DFT results

formula	symmetry	case	theory	result
tetragonal yttrium sulfofluoride	P4/nmm, no. 129	using the NdSF cell parameters	hybrid DFT (HSE06)	strong-absorption onset (α = 10 μm⁻¹) 4.214 eV; reflectance (589 nm) 18.07 %; refractive index n (λ = 589 nm) 2.479; optical constant k at λ = 589 nm 0.000; refractive index n (λ = 193 nm) 3.141; optical constant k at λ = 193 nm 2.028
trigonal Sn4S4SeTe3	P3m1, no. 156	+2% isotropic strain within the (0001) plane	r²SCAN+D3(BJ)	electronic DOS in a window of about ±0.4 eV centered on the Fermi energy 0.209 states/eV per atom; strain energy E_s 6.757 meV atom⁻¹; mean in-plane stress σ_∥ (positive = tensile) 2.026 GPa